Computed values

MgRhZnGa in F-43m by r²SCAN+SOC → ΔHf -0.33 eV atom⁻¹
IrWO5 in No. 38 by rMS-RPBEl → ΔHf -1.10 eV atom⁻¹
Au2SiTe3 in No. 36 by SCAN+rVV10 → ΔHf 0.01 eV atom⁻¹
AuCuHgSiS4 in I-4 by rSCAN (remark: doubtful: it includes the strain energy of another functional's geometry) → ΔHf -0.39 eV atom⁻¹
SrCaGa2 in Amm2 by WC → ΔHf -0.51 eV atom⁻¹
ordered Cs0.5K0.25Rb0.25CaSb in No. 107 by DFT (PBEsol) → ΔHf -0.81 eV atom⁻¹
TaVAl in No. 74 by hybrid DFT (HSE06) (remark: doubtful: it includes the strain energy of another functional's geometry) → ΔHf -0.29 eV atom⁻¹
K3Au2I in P4/mmm by SevenNet-0 (machine-learned potential) → ΔHf -0.71 eV atom⁻¹
MgGdPtGe2 in No. 119 by DFT (r2SCAN) → ΔHf -0.82 eV atom⁻¹
ordered BaAl1.5In0.5O4 in No. 143 by PBEsol+D3(BJ) → ΔHf -2.81 eV atom⁻¹
KLuS2 in No. 166 by DFT (r2SCAN) → ΔHf -2.15 eV atom⁻¹
KNa2PO3S in No. 8 by DFT (r2SCAN) → ΔHf -2.08 eV atom⁻¹